{"compound": "La2Ag2AlInGa4", "space_group": "Pmm2", "method": "DFT-LDA", "mean density of states in a window of roughly ±0.2 eV centred on EF [states/eV per atom]": 0.322}
{"compound": "Cu3Au-type HfPt3", "method": "rVV10+U+SOC", "mean density of states in a window of roughly ±0.2 eV centred on EF [states/eV per atom]": 0.068}
{"compound": "Mg2AlSi2", "space_group": "Immm", "system": "-0.8% uniaxial deformation along [010]", "method": "v2-sregTM", "mean density of states in a window of roughly ±0.2 eV centred on EF [states/eV per atom]": 0.336}
{"compound": "β-Cr2N", "space_group": "P-31m", "system": "-0.8% uniaxial deformation along [0001]", "method": "revTPSS", "mean density of states in a window of roughly ±0.2 eV centred on EF [states/eV per atom]": 1.027}